When an O atom (bonded to 3 Ga; 3.92 Å from the defect) at interstitial H (charge +1; as a hydroxyl; nearest metals Ga at 2.3 Å, Ga at 2.4 Å, Ga at 2.7 Å, Ga at 2.9 Å and Ga at 3.0 Å) in amorphous Ga-Zn-O with Ga:Zn = 5:1 is calculated with LAK on r²SCAN geometries (remark: such values missed their lab check; a learned potential made the glass), the NQCC C_Q for ¹⁷O is 4.20 MHz.
When an O atom (bonded to 3 In and 1 Ga; 3.18 Å from the defect) at two interstitial H from a split H2 (charge 0; as one H on metal and a hydroxyl; the metals nearest to either H are In at 1.8 Å, Ga at 2.6 Å, In at 2.7 Å, In at 2.7 Å and In at 2.8 Å) in amorphous In-Ga-O with In:Ga = 2:1 is calculated with r2SCAN meta-GGA (remark: such values missed their lab check; a learned potential made the glass), the NQCC C_Q for ¹⁷O is 2.25 MHz and the quadrupolar asymmetry is 0.69.
We ran r2SCAN meta-GGA on an O atom (bonded to 2 Ga and 1 Zn; 3.59 Å from the defect) at interstitial H (charge -1; as a hydroxyl; nearest metals Ga at 2.3 Å, Zn at 2.6 Å, Ga at 2.6 Å, In at 2.8 Å and Zn at 2.9 Å) in amorphous oxide with a metal composition of In:Ga:Zn = 1:4:1 (remark: such values missed their lab check; a learned potential made the glass; metals trap two of the electrons, and in HSE06 such forms are almost never as stable as charge +1; includes a lasting rearrangement of the glass) and found that its NQCC C_Q for ¹⁷O is 4.65 MHz and its quadrupolar asymmetry is 0.30.
We ran HSE06 on r²SCAN geometries on an O atom (bonded to 1 Ga and 3 Zn; 3.88 Å from the defect) at interstitial H (charge -1; as a hydroxyl; nearest metals Zn at 2.5 Å, Zn at 2.5 Å, Zn at 2.5 Å, Zn at 2.8 Å and Ga at 3.2 Å) in amorphous In-Ga-Zn oxide (In:Ga:Zn = 1:1:4) (remark: such values missed their lab check; a learned potential made the glass; it may ionize in a larger cell; metals trap two of the electrons, and in HSE06 such forms are almost never as stable as charge +1) and found that its NQCC C_Q for ¹⁷O is 2.48 MHz.